Simulation summary

Formula	System	Functional	Remark	Result
In dangling bond (back-bonded to two P and one O) near the HfO2/In-terminated InP(001) interface	1.0 Å inside InP from interface 2, where its bottom cation-terminated (001) surface meets HfO2	TASK	one site in one model; a metastable level in HSE06; the carrier is trapped on other atoms nearby; a charge may be bound only by the small cell; the same calculation in HSE06 failed its lab check on Si and SiC	transition level above valence band of InP (0/-1) 1.64 eV
oxygen vacancy with F added, close to the interface between Al2O3 and In-terminated InP(001)	0.1 Å into the amorphous Al2O3 from interface 1, the upper cation-terminated (001) face of InP against Al2O3	DFT-HSE06	one site in one model; one charge is only metastable; includes a wider rearrangement of the stack; this method missed its lab check	transition level above valence band of InP (+1/0) 1.69 eV; transition level above valence band of InP (0/-1) 1.80 eV